DFT results

| Compound | Space group | Method | Atomic volume [Å3/atom] |
|---|---|---|---|
| Be5PdTe6 | No. 131 | r2SCAN | 23 |